Computed values

| compound | space group | system | theory | E$_{vac}$ − E$_{VBM}$ [eV] |
|---|---|---|---|---|
| trigonal Sn$_3$ZrSe$_8$ | P-3m1 | two-dimensional crystal, 2-layer stack | LAK | 6.44 |